r2SCAN molecular dynamics predicts that the recoil ejection of H from the surface of initially clean Si(100)-p(2×2) (asymmetric dimers) with 5.1 H/nm² added (single recoil event of 3.707 eV, outermost H knocked outward at 0° to the surface normal, 1 H-Si bond to the substrate, 1.18 nm² supercell at 0 K) has a restoring force on H at 2.13 fs of 2.89 eV/Å, a restoring force on H at 4.93 fs of 2.38 eV/Å, a restoring force on H at 9.1 fs of 0.81 eV/Å and a restoring force on H at 15.05 fs of 0.34 eV/Å.